DFT results

RPBE predicts that the (110) face of indium antimonide (InSb) (remark: relaxed again to a volume 9% larger than its try's) has a RPBE ΔE$_{ads}$(*C) of 4.86 eV. RPBE gives the (0001) face of Ta$_{3}$Pt$_{3}$WSe$_{6}$S$_{8}$ [#147] a RPBE ΔE$_{ads}$(*C) of 4.64 eV, an adsorption energy of CH$_{3}$ calculated with the RPBE functional of 0.84 eV and a relative adsorption energy E$_{ad}$(C) − E$_{ad}$(CH$_{3}$) at the RPBE level of 3.80 eV. RPBE predicts that the (0001) surface of Co2Pt5B2 [P-3m1] (slab: large) (remark: relaxed again to a volume 9% larger than its try's) has a RPBE ΔE$_{ads}$(*C) of 3.94 eV, an adsorption energy of CH$_{3}$ calculated with the RPBE functional of 0.75 eV and a relative adsorption energy E$_{ad}$(C) − E$_{ad}$(CH$_{3}$) at the RPBE level of 3.20 eV. RPBE predicts that beta-zirconium monosilicide has a RPBE ΔE$_{ads}$(*C) of 2.51 eV. RPBE gives the (001) face of Ta$_{14}$Ni$_{35}$Pd$_{6}$Cu [#6] a RPBE ΔE$_{ads}$(*C) of 3.26 eV, a RPBE ΔE$_{ads}$(*O) of -0.87 eV and a RPBE adsorption energy difference E$_{ads}$(C) − E$_{ads}$(O) of 4.13 eV. RPBE predicts that the (001) face of Li$_{8}$TaO$_{6}$ [#2] has a RPBE ΔE$_{ads}$(*C) of 5.00 eV. RPBE gives the (101) face of Rh$_{2}$GaAs [#31] a RPBE ΔE$_{ads}$(*C) of 3.08 eV. RPBE predicts that the (112) face of MnNi$_{3}$ [#139] (slab: large) has a RPBE ΔE$_{ads}$(*C) of 2.34 eV, a RPBE ΔE$_{ads}$(*O) of -0.13 eV and a RPBE adsorption energy difference E$_{ads}$(C) − E$_{ads}$(O) of 2.47 eV. RPBE predicts that Ni$_{4}$B$_{3}$ [#14] (remark: +1.65 eV on another face) has a RPBE ΔE$_{ads}$(*C) of 2.41 eV. RPBE gives the (10$\bar{1}$1) face of PdSnTe [#146] (slab: large) a RPBE ΔE$_{ads}$(*C) of 4.03 eV, an adsorption energy of CH$_{3}$ calculated with the RPBE functional of 0.58 eV and a relative adsorption energy E$_{ad}$(C) − E$_{ad}$(CH$_{3}$) at the RPBE level of 3.45 eV. RPBE predicts that the (001) face of Ba$_{8}$SiO$_{6}$ [#139] has a RPBE ΔE$_{ads}$(*C) of 2.50 eV. RPBE predicts that the (001) face of CrMn$_{4}$Si$_{2}$ [#129] (slab: large) has a RPBE ΔE$_{ads}$(*C) of 2.05 eV, a RPBE ΔE$_{ads}$(*O) of -0.31 eV and a RPBE adsorption energy difference E$_{ads}$(C) − E$_{ads}$(O) of 2.36 eV.